DFT results

a-HfO2 with OH coverage of 6.7 nm⁻², C atom (bonded to 3 H and N; one of 4 alike) of intact adsorbed SiH2(NMe2)2, adsorbed at an areal density of 0.84/nm²
functional: PBEsol ΔSCF on r2SCAN+rVV10 geometries
remark: not checked against measurements; one small patch, and a learned potential made the glass
core-level C 1s binding-energy shift (relative to C bonded to 3 H and N in gaseous SiH2(NMe2)2): -1.20 eV

a-SiO2 with OH coverage of 4.1 nm⁻², C atom (in a molecule with no bond to the surface; bonded to 3 H and N; one of 4 alike) of intact adsorbed Zr(NEtMe)4, adsorbed at an areal density of 0.69/nm²
functional: HSE06 ΔSCF on r2SCAN+rVV10 geometries
remark: not checked against measurements; one small patch, and a learned potential made the glass; the surface is metastable, as it has a lower form; at best metastable, as a reacted form is lower
ΔEB C 1s relative to Zr(NEtMe)4 in the gas phase, C with 3 H and N neighbours, averaged over 4 atoms: 0.26 eV